Simulation summary

According to PET-OMat-S (machine-learned potential), Sr2HfTiO6 in P4/mmm (+1% uniaxial strain along [100], other dimensions held) has a strain energy of 1.231 meV/atom and a uniaxial normal stress (compression negative) of 2.923 GPa.
At the Stillinger-Weber (force field) level, CdZnSe2 in R3m (+4.5% biaxial strain in the (0001) plane) shows a strain energy of 38.66 meV/atom and an average in-plane stress (tensile positive) of 5.239 GPa.
At the PET-OMat-S (machine-learned potential) level, CrTiN2 in P4/mmm (-3% uniaxial strain along [001]) shows a strain energy of 13.24 meV/atom and a uniaxial normal stress (compression negative) of -16.41 GPa.
At the CHGNet 0.3.0 (machine-learned potential) level, auricupride (AuCu3) (+3% uniaxial strain along [001]) shows a strain energy of 1.910 meV/atom and a uniaxial normal stress (compression negative) of 1.613 GPa.
According to SevenNet-l3i5 (machine-learned potential), Cu2FeGeS4 in Fmm2 (+1.5% shear strain between [010] and [001]) has a strain energy of 0.417 meV/atom and a shear stress component of 0.476 GPa.
According to AM05, MgSc2C2 in P-6m2 (-1% biaxial strain in the (0001) plane) has a strain energy of 2.551 meV/atom and an average in-plane stress (tensile positive) of -2.577 GPa.
According to WC, Cs5Sr2As3 in I4/mmm (-0.75% biaxial strain in the (100) plane) has a strain energy of 0.420 meV/atom and an average in-plane stress (tensile positive) of -0.237 GPa.
According to EAM (force field), FePt2Ni9 in P4/mmm (+1% biaxial strain in the (110) plane) has a strain energy of 2.234 meV/atom and an average in-plane stress (tensile positive) of 3.142 GPa.
At the MACE-MPA-0+D3(BJ) (machine-learned potential) level, InAl2As3 in C222 (+1.6% uniaxial strain along [010]) shows a strain energy of 0.819 meV/atom and a uniaxial normal stress (compression negative) of 0.683 GPa.
According to Tersoff (force field), Ge3Si in Cm (+1.5% biaxial strain in the (001) plane) has a strain energy of 5.029 meV/atom and an average in-plane stress (tensile positive) of 2.407 GPa.
According to PBE+D3(BJ), CdZnSSe in P3m1 (+1.12% shear strain between [0001] and [11-20]) has a strain energy of 0.169 meV/atom and a shear stress component of 0.191 GPa.
According to GGA-PBE, Ge3Si3N8 in Pm (-2% biaxial strain in the (001) plane) has a strain energy of 12.47 meV/atom and an average in-plane stress (tensile positive) of -8.228 GPa.
At the LDA level, HfO2 (hafnium dioxide) in P42/nmc (+1.5% uniaxial strain along [001]) shows a strain energy of 2.509 meV/atom and a uniaxial normal stress (compression negative) of 4.986 GPa.
At the GGA-PBEsol level, cubic perovskite barium titanium oxide (-0.75% biaxial strain in the (110) plane) shows a strain energy of 1.881 meV/atom and an average in-plane stress (tensile positive) of -2.951 GPa.
According to GGA-PBE, TaNbO5 in C2/m (-1% uniaxial strain along [010]) has a strain energy of 2.292 meV/atom and a uniaxial normal stress (compression negative) of -4.585 GPa.
According to GGA-PBEsol, beta-gallia in C2/m (+1.5% biaxial strain in the (010) plane, other dimensions held) has a strain energy of 5.429 meV/atom and an average in-plane stress (tensile positive) of 5.725 GPa.
According to GFN1-xTB (tight binding), SnSi5C6 in P3m1 (+1.5% biaxial strain in the (10-10) plane, other dimensions held) has a strain energy of 7.782 meV/atom and an average in-plane stress (tensile positive) of 6.925 GPa.
According to GGA-PBE, Ga4Al4NP7 in Cm (+2.4% shear strain between [001] and [010]) has a strain energy of 1.547 meV/atom and a shear stress component of 1.057 GPa.
At the rigid-ion Morse (force field) level, MgZnGe2O6 in R3 (+4.5% biaxial strain in the (0001) plane, other dimensions held) shows a strain energy of 59.03 meV/atom and an average in-plane stress (tensile positive) of 19.36 GPa.
According to EAM (force field), Pt3Pd5 in Cmm2 (+2% biaxial strain in the (001) plane) has a strain energy of 11.32 meV/atom and an average in-plane stress (tensile positive) of 5.973 GPa.
At the r²SCAN level, Ge5SiN8 in R-3m (-3.6% uniaxial strain along [1-100], other dimensions held) shows a strain energy of 23.79 meV/atom and a uniaxial normal stress (compression negative) of -21.92 GPa.
At the GGA-PBEsol level, Pt2Pd2GeSi in Cm (+2.4% uniaxial strain along [010]) (remark: doubtful) shows a strain energy of 3.038 meV/atom.
At the GGA-PBEsol level, LaLuO3 (lanthanum lutetium oxide) in P21/m (+2.4% biaxial strain in the (100) plane) shows a strain energy of 11.28 meV/atom and an average in-plane stress (tensile positive) of 5.277 GPa.
At the MACE-MPA-0 (machine-learned potential) level, GdPd3 in Pm-3m (+1.6% biaxial strain in the (110) plane, other dimensions held) shows a strain energy of 7.741 meV/atom and an average in-plane stress (tensile positive) of 4.143 GPa.